Computed values

When Bi₂Ir₂NbSc [Pmn2₁] is calculated with DFT (r2SCAN), the electrons per atom (filled shells, Sc 3d) is 1.8, the band centre from the valence band top (filled shells, Sc 3d) is -2.05 eV, the electrons per atom (filled shells, Nb 4d) is 4.1, the band centre from the valence band top (filled shells, Nb 4d) is -2.69 eV, the electrons per atom (filled shells, Ir 5d) is 8.1 and the band centre from the valence band top (filled shells, Ir 5d) is -3.05 eV.
We ran DFT (r2SCAN) on PdLa₄ [I4/m] and found that its permittivity at 633 nm (ε1) is -9.9 and its permittivity at 633 nm (ε2) is 22.
When InNb₆Ta [Pm-3] is calculated with DFT (r2SCAN), the permittivity at 633 nm (ε1) is -5.2 and the permittivity at 633 nm (ε2) is 28.
When PtScCa [P4/nmm] is calculated with DFT (r2SCAN), the mean Bader basin volume (Ca) is 16.5 Å³, the mean Bader basin volume (Sc) is 12.2 Å³ and the mean Bader basin volume (Pt) is 45.2 Å³.
We ran DFT (r2SCAN) on Pt₃Si [I4/mcm] and found that its absorption of a small sphere in water (400 to 700 nm) is 12 μm²/μm³ and its absorption of a small sphere in water (700 to 1350 nm) is 4.0 μm²/μm³.
We ran DFT (r2SCAN) on VTaB₃ [Cmcm] and found that its interband ε2 (0.5 eV) is 87, its interband ε2 (0.75 eV) is 60, its interband ε2 (1 eV) is 51, its interband ε2 (1.25 eV) is 34, its interband ε2 (1.5 eV) is 27 and its interband ε2 (2 eV) is 22.
When ZnAg₇Ba₂ [P-4m2] is calculated with DFT (r2SCAN), the permittivity at 633 nm (ε1) is -12 and the permittivity at 633 nm (ε2) is 16.
When ErPrS₃ [P2₁/m] is calculated with r²SCAN shifted to the HSE06 gap, the refractive index at 589 nm (at 24° from c) is 2.76, the refractive index at 589 nm (along b) is 2.78 and the refractive index at 589 nm (at 13° from a) is 2.79.
When Ga₃In₃PtGe₂ [P-62m] is calculated with DFT (r2SCAN), the field gradient Vzz (In) is -9.57 ×10²¹ V/m², the field gradient's asymmetry (In) is 0.34, the quadrupole coupling size (In) is 179 MHz, the highest NQR line (In) is 29.5 MHz, the field gradient Vzz (Ga) is -3.44 ×10²¹ V/m² and the field gradient's asymmetry (Ga) is 0.99.
We ran DFT (r2SCAN) on AgPt₂Y₄ [R-3m] and found that its interband ε2 (3 eV) is 4.1 and its interband ε2 (5 eV) is 9.6.
When In₂Ag₂GeS₆ [Cc] is calculated with DFT (r2SCAN), the bulk modulus is 37 GPa.
When NiCrTi₂ [P4/mmm] is calculated with DFT (r2SCAN), the mean Bader basin volume (Ti) is 10.6 Å³, the mean Bader basin volume (Cr) is 16.5 Å³ and the mean Bader basin volume (Ni) is 17.2 Å³.
We ran DFT (r2SCAN) on Bi₂Mo₃O₁₆Te₂ [C2/c] and found that its formation energy is -1.70 eV per atom.
We ran r²SCAN shifted to the HSE06 gap on Zn7O2(AsO6)(AsO4) [Imma] and found that its refractive index at long wavelengths is 1.92, its electronic permittivity is 3.68, its refractive index at 589 nm is 1.95, its birefringence at long wavelengths is 0.019, its birefringence at 589 nm is 0.018 and its onset of direct absorption at 1 per μm is 4.06 eV.
When MgFeVP₄O₁₄ [P1] is calculated with r²SCAN+U, the elastic constant (C24) is 5.8 GPa, the elastic constant (C25) is 5.2 GPa, the elastic constant (C26) is -9.8 GPa, the elastic constant (C34) is -3.3 GPa, the elastic constant (C35) is 5.2 GPa and the elastic constant (C36) is -23.0 GPa.
When Sn₂MnSc₂ [C2/m] is calculated with DFT (r2SCAN), the field gradient Vzz (Mn) is 2.47 ×10²¹ V/m², the field gradient's asymmetry (Mn) is 0.72, the quadrupole coupling size (Mn) is 19.7 MHz and the highest NQR line (Mn) is 5.46 MHz.